compound  symmetry  case  theory  result
Bi2ZnO5  Pbca  -  HSE06 hybrid DFT  calculated energy band gap 1.40 eV
YRh2(10-11) slab  P63/mmc  -  r2SCAN+rVV10  surface energy 2.16 J m-2
Zr4Ni2N  Fd-3m  -  DFT (PBEsol)  average volume per atom 15.7 Å³/atom
Cr3VO6  R3  -  r2SCAN+U  K0 231 GPa
ZrSn15O32  Fmmm  -  B3LYP  average volume per atom 12.4 Å³/atom
AgIrS2(01-15) slab  R-3m  -  r2SCAN meta-GGA  surface energy 0.85 J m-2
AgMgGaSe3  Cm  -  r2SCAN meta-GGA  shear modulus G 16 GPa; E 45 GPa
Eu2Ru2O7  Fd-3m  -  r2SCAN meta-GGA  ρ 7.53 g/cm³; E_compound − E_competing phases -43 meV atom⁻¹; cohesive energy 5.51 eV atom⁻¹; DOS(EF) 0.99 per eV per atom
Sr2Fe2OSe2F2  I4/mmm  -  HSE06 hybrid DFT  calculated energy band gap 3.02 eV
IrN2  P21/c  -  r2SCAN meta-GGA  net spin moment 0.00 Bohr magnetons per atom
Ca2Pd3Al  R-3m  -  r2SCAN meta-GGA  ρ 6.26 g/cm³; E_compound − E_competing phases -31 meV atom⁻¹; cohesive energy 4.16 eV atom⁻¹; DOS(EF) 0.41 per eV per atom
SrNi2Sb2  I4/mmm  without spin polarization  r2SCAN+rVV10  average volume per atom 20.9 Å³/atom